First-principles data

FeNb2S6 (Cm) | HSE06+D3 | crystal density 4.433 g/cc | mean nearest-neighbour distance 2.324 Å | a-axis length 5.525 Å | unit-cell parameter b 9.569 Å | c 6.416 Å | angle β between the conventional lattice vectors a and c 106.5 deg
Sn4Ge4SeSTe6 (Pm) | PBEsol | crystal density 6.316 g/cc | mean nearest-neighbour distance 2.873 Å | a-axis length 7.303 Å | unit-cell parameter b 4.216 Å | c 14.23 Å | angle β between the conventional lattice vectors a and c 99.85 deg
Sr6Si2SO (C2/m) | PBEsol | crystal density 3.637 g/cc | mean nearest-neighbour distance 2.696 Å | a-axis length 12.72 Å | unit-cell parameter b 7.335 Å | c 7.399 Å | angle β between the conventional lattice vectors a and c 123.6 deg
MgCd3Ti4N8 (P1) | HSE06 | crystal density 5.118 g/cc | mean nearest-neighbour distance 1.985 Å | a-axis length 5.417 Å | unit-cell parameter b 5.818 Å | c 6.848 Å | Cd–neighbour distance averaged over the 4 closest atoms 2.270 Å
Ga3Al2N3SbAs (Cm) | r2SCAN | crystal density 5.341 g/cc | mean nearest-neighbour distance 2.070 Å | a-axis length 18.44 Å | unit-cell parameter b 3.476 Å | c 5.039 Å | angle β between the conventional lattice vectors a and c 105.0 deg
Be3CuS4 (P-43m) | r2SCAN | crystal density 2.990 g/cc | mean nearest-neighbour distance 2.131 Å | a-axis length 4.953 Å | Be–neighbour distance averaged over the 4 closest atoms 2.117 Å | Cu–neighbour distance averaged over the 4 closest atoms 2.234 Å
La8SiGe7 (Cm) | r2SCAN | crystal density 6.345 g/cc | mean nearest-neighbour distance 2.918 Å | a-axis length 12.25 Å | unit-cell parameter b 8.220 Å | c 9.250 Å | angle β between the conventional lattice vectors a and c 112.2 deg
CsKHf2Te4 (Pm) | r2SCAN | crystal density 6.553 g/cc | mean nearest-neighbour distance 3.090 Å | K–neighbour distance averaged over the 6 closest atoms 3.598 Å | Cs–neighbour distance averaged over the 6 closest atoms 3.655 Å
CuInTeS (P1) | PBEsol | crystal density 5.657 g/cc | mean nearest-neighbour distance 2.403 Å | a-axis length 7.124 Å | unit-cell parameter b 7.132 Å | c 8.267 Å | Te–neighbour distance averaged over the 4 closest atoms 2.692 Å
La3Rh2Ga3 (P-62m) | PBEsol | crystal density 7.713 g/cc | mean nearest-neighbour distance 2.837 Å | a-axis length 7.143 Å | c 4.052 Å | Ga–neighbour distance averaged over the 10 closest atoms 3.091 Å
RuPb8 (P-62m) | r2SCAN | crystal density 11.35 g/cc | mean nearest-neighbour distance 3.106 Å | a-axis length 9.124 Å | c 3.569 Å | average nearest-neighbor distance for lead atoms 3.139 Å
CsFeI2Br (C2/m) | PBEsol | crystal density 4.371 g/cc | mean nearest-neighbour distance 2.744 Å | a-axis length 12.57 Å | unit-cell parameter b 9.935 Å | c 6.381 Å | angle β between the conventional lattice vectors a and c 94.70 deg
LuLi2Ag3 (P-3m1) | r2SCAN | crystal density 7.765 g/cc | mean nearest-neighbour distance 2.726 Å | a-axis length 4.540 Å | c 6.139 Å | Ag–neighbour distance averaged over the 12 closest atoms 3.001 Å | Li–neighbour distance averaged over the 12 closest atoms 2.980 Å
PtSe2 (Pnma) | PBEsol | crystal density 9.809 g/cc | mean nearest-neighbour distance 2.505 Å | a-axis length 12.90 Å | unit-cell parameter b 3.774 Å | c 4.912 Å | Se–neighbour distance averaged over the 3 closest atoms 2.522 Å; vs expt.: PtSe2 (P-3m1): density 9.53 g/cm³
Pu2RuOsB8 (Amm2) | PBEsol (remark: not the ground state) | crystal density 12.03 g/cc | mean nearest-neighbour distance 1.981 Å | a-axis length 3.480 Å | unit-cell parameter b 9.378 Å | c 7.322 Å | Os–neighbour distance averaged over the 10 closest atoms 2.317 Å
ZrCr5MoP4 (Amm2) | PBEsol | crystal density 6.816 g/cc | mean nearest-neighbour distance 2.337 Å | a-axis length 3.208 Å | unit-cell parameter b 7.123 Å | c 12.18 Å | Cr–neighbour distance averaged over the 4 closest atoms 2.329 Å
Sr3Lu4O9 (R3) | HSE06 | crystal density 7.399 g/cc | mean nearest-neighbour distance 2.241 Å | a-axis length 5.882 Å | c 24.87 Å | Sr–neighbour distance averaged over the 3 closest atoms 2.486 Å
FrLi2P (Pmmn) | PBEsol | crystal density 4.485 g/cc | mean nearest-neighbour distance 2.763 Å | a-axis length 4.352 Å | unit-cell parameter b 6.838 Å | c 6.665 Å | Li–neighbour distance averaged over the 6 closest atoms 2.545 Å
YLuSc2Ta4O16 (C2) | r2SCAN | crystal density 7.964 g/cc | mean nearest-neighbour distance 1.954 Å | a-axis length 7.541 Å | unit-cell parameter b 10.75 Å | c 6.864 Å | angle β between the conventional lattice vectors a and c 92.21 deg
Ba2La2CuAgO8 (Amm2) | r2SCAN | crystal density 6.832 g/cc | mean nearest-neighbour distance 2.147 Å | a-axis length 5.616 Å | unit-cell parameter b 5.635 Å | c 13.09 Å | Cu–neighbour distance averaged over the 6 closest atoms 2.034 Å
Zn5CdS2SeTe3 (Cm) | HSE06 | crystal density 5.195 g/cc | mean nearest-neighbour distance 2.478 Å | a-axis length 13.85 Å | unit-cell parameter b 4.182 Å | c 11.76 Å | angle β between the conventional lattice vectors a and c 115.1 deg
Sn4ZrGeS12 (C2/m) | rev-vdW-DF2 | crystal density 4.214 g/cc | mean nearest-neighbour distance 2.555 Å | a-axis length 35.40 Å | unit-cell parameter b 3.635 Å | c 6.361 Å | angle β between the conventional lattice vectors a and c 99.77 deg
ZrO2 (P42/nmc) | r2SCAN | crystal density 6.031 g/cc | Zr–neighbour distance averaged over the 4 closest atoms 2.077 Å; vs expt.: density 6.09 g/cm³ (tetragonal, ceramic, Y2O3-stabilised)
YbCoNiSi2 (F222) | PBEsol | crystal density 8.120 g/cc | mean nearest-neighbour distance 2.401 Å | Ni–neighbour distance averaged over the 4 closest atoms 2.260 Å | Co–neighbour distance averaged over the 4 closest atoms 2.260 Å
GdCu2 (Fd-3m) | PBEsol | crystal density 9.527 g/cc | mean nearest-neighbour distance 2.747 Å | Gd–neighbour distance averaged over the 16 closest atoms 3.079 Å
LiBaBiI6 (P312) | PBEsol | crystal density 4.917 g/cc | mean nearest-neighbour distance 3.010 Å | a-axis length 7.711 Å | c 7.311 Å | I–neighbour distance averaged over the 3 closest atoms 3.142 Å
Zr2SeS (Imma) | r2SCAN | crystal density 6.268 g/cc | mean nearest-neighbour distance 2.671 Å | a-axis length 5.127 Å | unit-cell parameter b 5.131 Å | c 11.82 Å | S–neighbour distance averaged over the 6 closest atoms 2.756 Å
Mg2PbGe3Sn2Se8 (C2/m) | r2SCAN | crystal density 5.785 g/cc | mean nearest-neighbour distance 2.834 Å | a-axis length 14.10 Å | unit-cell parameter b 8.152 Å | c 8.189 Å | angle β between the conventional lattice vectors a and c 125.0 deg
Pd2Bi2TeSe (P21) | r2SCAN | crystal density 9.581 g/cc | mean nearest-neighbour distance 2.725 Å | a-axis length 6.617 Å | unit-cell parameter b 6.623 Å | c 6.623 Å | angle β between the conventional lattice vectors a and c 90.31 deg
Cs2Tl3I4Br (C2/m) | HSE06 | crystal density 4.902 g/cc | mean nearest-neighbour distance 3.484 Å | a-axis length 18.38 Å | unit-cell parameter b 5.083 Å | c 13.14 Å | angle β between the conventional lattice vectors a and c 125.9 deg
Al2Nb2C3 (C2/m) | r2SCAN | crystal density 5.596 g/cc | mean nearest-neighbour distance 2.115 Å | a-axis length 9.940 Å | unit-cell parameter b 3.122 Å | c 5.322 Å | angle β between the conventional lattice vectors a and c 97.63 deg
Cd2Be4Se5S (P1) | HSE06 | crystal density 4.809 g/cc | mean nearest-neighbour distance 2.258 Å | a-axis length 6.519 Å | unit-cell parameter b 6.632 Å | c 6.657 Å | S–neighbour distance averaged over the 2 closest atoms 2.143 Å